Simulation summary

r2SCAN meta-GGA run on Mg2PdCu [P4/mmm] finished: Pd 4d PDOS at EF (states/eV/Pd atom) = 0.18, Cu 3d PDOS at EF (states/eV/Cu atom) = 0.063
r2SCAN meta-GGA run on Zn₂Ru₂Ge [P4/mbm] finished: Ru 4d PDOS at EF (states/eV/Ru atom) = 1.18, Zn 3d PDOS at EF (states/eV/Zn atom) = 0.017, Ge 4s PDOS at EF (states/eV/Ge atom) = 0.012, Ge 4p PDOS at EF (states/eV/Ge atom) = 0.091
r2SCAN meta-GGA run on Cu6TiVSe8 [P-4m2] finished: Cu 3d PDOS at EF (states/eV/Cu atom) = 0.58, Ti 3d PDOS at EF (states/eV/Ti atom) = 0.47, V 3d PDOS at EF (states/eV/V atom) = 0.33, Se 4p PDOS at EF (states/eV/Se atom) = 0.57
r2SCAN meta-GGA run on GaPd₂La₅ [I4/mcm] finished: La 5d PDOS at EF (states/eV/La atom) = 0.65, La 4f PDOS at EF (states/eV/La atom) = 0.074, Pd 4d PDOS at EF (states/eV/Pd atom) = 0.087, Ga 4s PDOS at EF (states/eV/Ga atom) = 0.020, Ga 4p PDOS at EF (states/eV/Ga atom) = 0.41
r2SCAN meta-GGA run on Pd₄CrV [P4/mmm] finished: V 3d PDOS at EF (states/eV/V atom) = 1.82, Cr 3d PDOS at EF (states/eV/Cr atom) = 1.25, Pd 4d PDOS at EF (states/eV/Pd atom) = 0.61
r2SCAN meta-GGA run on Ga₃NiYGe [I4mm] finished: Y 4d PDOS at EF (states/eV/Y atom) = 0.42, Ni 3d PDOS at EF (states/eV/Ni atom) = 0.38, Ga 4s PDOS at EF (states/eV/Ga atom) = 0.089, Ga 4p PDOS at EF (states/eV/Ga atom) = 0.22, Ge 4s PDOS at EF (states/eV/Ge atom) = 0.071, Ge 4p PDOS at EF (states/eV/Ge atom) = 0.26
r2SCAN meta-GGA run on W₂Nb [Fmmm] finished: Nb 4d PDOS at EF (states/eV/Nb atom) = 0.39, W 5d PDOS at EF (states/eV/W atom) = 0.32
r2SCAN meta-GGA run on Co₉FeTa₂ [P4/mmm] finished: Ta 5d PDOS at EF (states/eV/Ta atom) = 0.13, Fe 3d PDOS at EF (states/eV/Fe atom) = 0.25, Co 3d PDOS at EF (states/eV/Co atom) = 0.49